First-principles data

Formula & Symmetry & Case & Functional & Calculated E_g [eV] \\
\hline
C2N2S & Pbca, #61 & (100) plane strained biaxially by +1% & RS-DDH & 6.6 \\